Crystal	Symmetry	Case	Method	Remark	Result
anatase TiO2 with 1 Al for Ti and 1 interstitial Li in 16 formula units	-	lowest arrangement found, stress-free, space group C2, the ideal anatase cell's axes a ≤ b, single domain at 0 K and fixed strain	PBEsol	the same calculation in r2SCAN+rVV10 missed its lab check	b-axis large-signal dielectric constant κ for a ±1 MV/cm field swing 59.3; induced polarisation along the b axis at 1 MV/cm, in the stiffer sense 5.16 μC cm⁻²; b-axis energy storage density (ESD) at 1 MV/cm in the stiffer sense 2.56 J/cm³; P<sub>ind</sub> along b at 1 MV/cm (softer field polarity) 5.17 μC cm⁻²; dielectric energy density at 1 MV/cm applied in the more easily polarised sense of the b axis 2.57 J/cm³
VN	P-6m2	Cu migration by the vacancy mechanism, on N's site, paired with a vacancy of N, rich limits set by the pure elements or spontaneous vacancies, ignoring other compounds	optB86b-vdW on r2SCAN geometries	the same calculation in r2SCAN missed its lab check; an upper bound; diffusion in real samples may be far faster	V-rich activation energy for diffusion via equilibrium vacancies 3.34 eV; N-rich activation energy for diffusion via equilibrium vacancies 6.07 eV